Calculated properties

At the DFT-PBEsol level, a (11-20) slab of AlAsGaN (P3m1, trigonal) (7.2 Å slab) shows an electron affinity (EA) of 4.61 eV.
At the DFT (r2SCAN) level, a (100) slab of BS4V (I-4, tetragonal) (10.1 Å slab) (remark: doubtful: it includes the strain energy of another functional's geometry) shows an E_surf of 0.33 J/m^2.
According to HSE03, a (010) slab of GeSi (Imm2, orthorhombic) (d_slab = 17.8 Å, hydrogen termination) has an electron affinity (EA) of 3.44 eV.
According to hybrid DFT (HSE06), a sheet of ScBiSb2Se2Te4 has a computed energy band gap of 1.34 eV.
According to DFT (LDA), an ultrathin sheet of hexagonal GaS (3-layer-thick film) has an electron affinity (EA) of 4.28 eV.
At the WC level, an ultrathin sheet of 1T-S2Ta (3-layer-thick film) shows a DOS near E_F (about ±0.2 eV) of 0.487 states/eV per atom.
According to optB88-vdW, Hf2S6Zr (C2/m, monoclinic) (remark: doubtful) has a conduction-band effective mass of 0.58 mₑ.
At the DFT-PBEsol level, GeInO7ScSi (P1, triclinic) shows an average bond length from Sc to its 6 closest atoms of 2.116 Å.